Computed values

## the reaction NiCl2* → NiCl* + Cl* on Si-terminated NiSi2(111) precovered with 15.6 Si per nm², 1.15 nm² cell
rev-vdW-DF2 results
remark: this method missed its lab check on clean surfaces' barriers
saddle-point energy with respect to the gaseous reactant: -3.14 eV
transition-state destabilization relative to the clean surface, both energies referenced to the gas (positive = less stable): -0.01 eV

## the reaction Ru(Me-amd)2(CO)2* → Ru(CH3NC(CH3)NCH2)(Me-amd)(CO)2* + H* on Ru(10-15) precovered with 5.9 CO per nm², 1.69 nm² cell, Me-amd: N,N'-dimethylacetamidinate
rev-vdW-DF2 results
remark: this method missed its lab check on clean surfaces' barriers; any barrier to entering the layer is left out
saddle-point energy with respect to the gaseous reactant: -4.37 eV

## the reaction Mo(CH2CHCH2)Cp(CO)2* → MoCp(CO)2* + CH2CHCH2* on Mo(321) precovered with 10.8 H per nm², 1.67 nm² cell
optB88-vdW//rev-vdW-DF2 results
remark: the same calculation in rev-vdW-DF2 missed its lab check on clean surfaces' barriers
saddle-point energy with respect to the gaseous reactant: -1.92 eV

## the reaction CH3OH* → CH3O* + H* on Rh(111) precovered with 1.3 acac per nm², 1.57 nm² cell, acac: acetylacetonate
RPBE//rev-vdW-DF2 results
remark: any barrier to entering the layer is left out
saddle-point energy with respect to the gaseous reactant: 0.91 eV

## Al(CH3)2Cl* → Al(CH3)Cl* + CH3* on Al-terminated RuAl(100) with 6.5 CH3 nm⁻² preadsorbed, surface cell area 1.07 nm²
RPBE//rev-vdW-DF2 results
remark: the saddle has no imaginary mode on a rigid slab; the layer rearranges into a higher form than its reference, and a lower one may exist
saddle-point energy with respect to the gaseous reactant: 2.92 eV

## the reaction Si2H6* → SiH3SiH2* + H* on Si-terminated CoSi2(111) precovered with 4.0 (Cp) per nm², 1.49 nm² cell
RPBE//rev-vdW-DF2 results
remark: the layer has a lower arrangement that the search missed
saddle-point energy with respect to the gaseous reactant: 2.11 eV

## the reaction Ni(CH2CHCH2)2* → Ni(CH2CHCH2)(CH2CHCH)* + H* on Ni-terminated δ-Ni2Si(100) (axes b < a < c) precovered with 22.9 Ni per nm², 1.05 nm² cell
RPBE//rev-vdW-DF2 results
remark: the program warned about an electronic state
saddle-point energy with respect to the gaseous reactant: -1.12 eV
transition-state destabilization relative to the clean surface, both energies referenced to the gas (positive = less stable): -0.57 eV

## O loss from WOF4* to form WF4* and O* on the Si-terminated (112) facet of tetragonal-phase WSi2 already carrying 14.5 Si adatoms per nm², surface cell area 1.24 nm²
rev-vdW-DF2 results
remark: this method missed its lab check on clean surfaces' barriers; the search may have missed a lower arrangement of the layer; only an estimate, as no saddle converged
saddle-point energy with respect to the gaseous reactant: -0.23 eV

## surface reaction SiHCl3* → SiHCl2* + Cl* on CoSi (100), Co/Si-terminated, carrying 8.5 Cl per nm² beforehand, surface cell area 1.17 nm²
optB88-vdW//rev-vdW-DF2 results
remark: the same calculation in rev-vdW-DF2 missed its lab check on clean surfaces' barriers; the saddle has no imaginary mode on a rigid slab; the layer rearranges into a higher form than its reference, and a lower one may exist; any barrier to entering the layer is left out
saddle-point energy with respect to the gaseous reactant: 2.66 eV

## N2H4* → 2 NH2* over iridium(211) bearing 1.6 (EtCp) per nm², surface cell area 1.82 nm²
rev-vdW-DF2 results
remark: this method missed its lab check on clean surfaces' barriers; any barrier to entering the layer is left out
saddle-point energy with respect to the gaseous reactant: -1.46 eV

## the reaction Cu(hfac)(cod)* → Cu(cyclo[CCH2CH2CHCHCH2CH2CH])(hfac)* + H* on Al-terminated θ-CuAl2(001) precovered with 1.6 hfac per nm², 1.83 nm² cell, cod: 1,5-cyclooctadiene, hfac: hexafluoroacetylacetonate
RPBE//rev-vdW-DF2 results
remark: the barrier may be far too high, as the path may not begin at the reactant's lowest pose; the surface itself rearranges; the layer rearranges into a higher form than its reference, and a lower one may exist
saddle-point energy with respect to the gaseous reactant: 2.62 eV

## surface step HBr_ads → Br_ads + H_ads on tetragonal MoSi2(112) (Si-terminated) with 6.5 Br per nm² preadsorbed, surface cell area 1.24 nm²
optB88-vdW//rev-vdW-DF2 results
remark: the same calculation in rev-vdW-DF2 missed its lab check on clean surfaces' barriers; the layer has a lower arrangement that the search missed; the surface itself rearranges
saddle-point energy with respect to the gaseous reactant: 0.18 eV
transition-state destabilization relative to the clean surface, both energies referenced to the gas (positive = less stable): 0.47 eV

## reaction IrCl3* → IrCl2* + Cl* on Si-terminated IrSi(011) (axes b < a < c) precovered with 3.8 N(CH3)2 per nm², surface cell area 1.57 nm²
r2SCAN+rVV10//rev-vdW-DF2 results
remark: the same calculation in rev-vdW-DF2 missed its lab check on clean surfaces' barriers; the saddle has no imaginary mode on a rigid slab; the layer rearranges into a higher form than its reference, and a lower one may exist; an earlier saddle may be higher
saddle-point energy with respect to the gaseous reactant: -4.39 eV

## elementary step AlI3* → AlI2* + I* on IrAl(110) (Al/Ir termination, F precoverage 9.8 nm⁻²), surface cell area 1.02 nm²
RPBE//rev-vdW-DF2 results
remark: the layer has a lower arrangement that the search missed; the barrier may be too high, as the path starts above the reactants' lowest state; the saddle has no imaginary mode on a rigid slab; the surface itself rearranges; the layer rearranges into a higher form than its reference, and a lower one may exist; the search may have missed a lower arrangement of the layer; may include a further rebuilding of the surface
saddle-point energy with respect to the gaseous reactant: -1.32 eV

## loss of Cl from SiH2Cl2* giving SiH2Cl* + Cl* on Si-terminated MnP-type RhSi(011), axes b < a < c, pre-dosed with 12.6 Si per nm², surface cell area 1.58 nm²
RPBE//rev-vdW-DF2 results
remark: the search may have missed a lower arrangement of the layer
saddle-point energy with respect to the gaseous reactant: 0.99 eV

## loss of the ethylcyclopentadienyl ligand from adsorbed Al(CH3CH(CH2)CH3)2(EtCp), giving Al(CH3CH(CH2)CH3)2* and EtCp*, on Al-terminated Ni2Al3(10-11)
optB88-vdW//rev-vdW-DF2 results
remark: the same calculation in rev-vdW-DF2 missed its lab check
saddle-point energy with respect to the gaseous reactant: -2.14 eV